formula & symmetry & system & method & remark & result \\
\hline
silicon–copper neutral-atom pair in isolation & - & lowest electronic state found, relative to the separate atoms & scalar-relativistic LDA & not checked against measurements & E_int at R = 1.1 Å 31.96 eV; E_int at R = 1.2 Å 19.53 eV; E_int at R = 1.3 Å 11.64 eV; E_int at R = 1.4 Å 6.260 eV; E_int at R = 1.5 Å 2.628 eV; E_int at R = 1.6 Å 0.219 eV \\
gaseous WF4(OMe2) & - & name: (dimethyl ether)tetrafluorotungsten & ωB97M-V//ωB97X-D3(BJ) & not checked against measurements & EA (adiabatic, anion made up of loosely associated fragments) 1.66 eV \\
zirconium mononitride & Fm3̄m & in shear on (111) along [11-2], other stresses relaxed & r2SCAN meta-GGA & past the first instability in r2SCAN & separation of the zirconium–nitrogen neighbours most extended by the load when sheared to 28% strain 2.494 Å; separation of the zirconium–nitrogen neighbours most extended by the load when sheared to 31.5% strain 2.529 Å; separation of the zirconium–nitrogen neighbours most extended by the load when sheared to 35% strain 2.566 Å; separation of the zirconium–nitrogen neighbours most extended by the load when sheared to 38.5% strain 2.606 Å; separation of the zirconium–nitrogen neighbours most extended by the load when sheared to 42% strain 2.649 Å; separation of the zirconium–nitrogen neighbours most extended by the load when sheared to 45.5% strain 2.695 Å \\
amorphous In-Ga-Zn oxide (In:Ga:Zn = 2:1:2) & - & O atom (bonded to 2 In and 2 Zn at 2.01 to 2.28 Å), defect-free, quenched sample 1 & HSE06 on r2SCAN geometries & such values missed their lab check; a learned potential made the glass & ¹⁷O NMR quadrupolar coupling parameter C_Q 3.83 MHz \\